First-principles data

formula, space group, system, functional, computed energy gap [eV]
In1 S2 Se2 Ta1, P21/c, "(001) face, 6.3 Å film", r2SCAN, 0.97